When substitutional manganese on the gallium site neighboring interstitial beryllium in hexagonal GaN (charge +1, spin 5/2, about Cs symmetry, nucleus: Ga with 4 N at 1.91 to 2.00 Å and 1 Be at 2.61 Å, 3.49 Å from the atom with the most spin, mean of 2 alike) is calculated with DD-PBE0 on HSE06 geometries, the CQ(⁶⁹Ga) is 21.3 MHz and the atomic spin population (Voronoi partitioning) is 0.006 electrons.